DFT-PBE gives germanium replacing aluminum in rhombohedral AlGaO3 [R3c] (1 in 8) a substitution energy E_sub of 5.84 eV.